First-principles data

Q: What does B3LYP-D4/C-PCM with 12 explicit outer waters give for [WO2(HPO4)(OH)(H2O)2]⁻ dissolved in water (octahedral, singlet, ligand bound by 1 phosphoryl O, protonated at phosphoryl O; ligand, in any protonation state: phosphate)?
A: The mean length of the W–O bonds to the ligand's phosphoryl donors is 1.980 Å, the average tungsten–oxo bond length is 1.750 Å, the mean W–O(hydroxo) distance is 1.901 Å, the average W–O distance to the coordinated water molecules is 2.269 Å, the number of H-bonds donated by the solute to the outer waters is 4 and the number of H-bonds accepted by the solute from the outer waters is 8.

Task: estimate the B3LYP-D4/C-PCM with 12 explicit outer waters result for [WO2(HPO4)(OH)2(H2O)]2- in aqueous media (octahedral, singlet, ligand bound by 1 phosphoryl O, protonated at phosphoryl O; ligand, in any protonation state: phosphate).
Answer: mean length of the W–O bonds to the ligand's phosphoryl donors 2.120 Å, average tungsten–oxo bond length 1.757 Å, mean W–O(hydroxo) distance 1.959 Å, average W–O distance to the coordinated water molecules 2.356 Å, number of H-bonds donated by the solute to the outer waters 3 and number of H-bonds accepted by the solute from the outer waters 10